First-principles data

- Ta₃S₂ (space group I4/mmm, no. 139): r2SCAN+rVV10 crystallographic density Dx 11.64 g/cm^3, signed distance to the hull of all other phases (positive above) 140 meV per atom, cohesion energy 6.98 eV atom⁻¹, total DOS at the Fermi energy 0.36 per eV per atom
- Ge₂BAs (space group I4̄2d, no. 122): DFT (r2SCAN) crystallographic density Dx 5.35 g/cm^3, signed distance to the hull of all other phases (positive above) 123 meV per atom, cohesion energy 4.15 eV atom⁻¹